Computed values

PBEsol run on Si: the Si(001) surface with 1 B, 2 Cl and 1 H added, structure e759a8 finished: E_rel (start = 0) = 0.15 eV
r2SCAN run on HfO2: polar orthorhombic HfO2 with 1 H added, in charge state +1, structure ba88db finished: E_rel (start = 0) = -0.60 eV